Calculated properties

## iridium diffusion along the (11-21)[1-100] symmetric tilt grain boundary in hexagonal close-packed ruthenium
DFT-PBEsol results
remark: the same calculation in r2SCAN missed its lab check
segregation energy relative to the most stable site in bulk Ru (negative = favourable): 0.00 eV